Calculated properties

[PET-OMat-S+D3(BJ) (machine-learned potential)] monoclinic Ba5MgTe5S (Cm, #8): lowest optical phonon at the zone centre (negative if imaginary) = 36.83 cm⁻¹
[HISS] tetragonal Ba2SnBi5 (I4mm, #107), in the unit cell of Ba2AlBi5: density of states within about 0.2 eV of the Fermi level = 0.401 states/eV per atom
[SevenNet-l3i5 (machine-learned potential)] tetragonal Ta4MoSi3 (I4/mcm, #140): lowest optical phonon at the zone centre (negative if imaginary) = 71.68 cm⁻¹
[LDA] trigonal LuScH2ClI3 (P3m1, #156): computed band gap = 2.01 eV
[PBEsol] trigonal NiTi (P31m, #157), +1% [0001] uniaxial strain: lattice constant a = 7.135 Å, lattice constant c = 5.338 Å, density = 6.767 g/cm³, mean distance to the nearest neighbour = 2.454 Å, shortest distance from Ni to its first shell of neighbours = 2.404 Å, longest distance from Ni to its first shell of neighbours = 2.934 Å; vs experimental value: unstrained NiTi (austenite, Pm-3m): density 6.45 g/cm³ (typical value for wire)
[HSE06] rhombohedral InGaZnO4 (R3m, #160), +1.5% (11-20) biaxial strain: computed smallest direct gap = 2.805 eV; vs experimental value: unstrained InGaZnO4 (R-3m): band gap 3.5 eV (single crystal)
[TPSS] MgZrZn (P4/nmm), on the lattice of MgZrAg: density of states within about 0.2 eV of the Fermi level = 0.695 states/eV per atom
[PBEsol] hexagonal SrAgSb (P-6m2, #187) (remark: without LO-TO splitting): highest zone-center phonon = 175 cm⁻¹